crystal, case, theory, remark, theoretical median Γ-point band gap including tail states [eV]
amorphous Si4O5N2, over 5 cells of 110 atoms, PBE0-D3(BJ) on r2SCAN+rVV10 geometries, a learned potential made the glass, 6.07
BSG dielectric containing four boron atoms per 15 silicon atoms (represented by Si30B8O72), over 5 cells of 110 atoms, PBE0-D3(BJ) on r2SCAN+rVV10 geometries, the glass is a bond-switching model, 8.28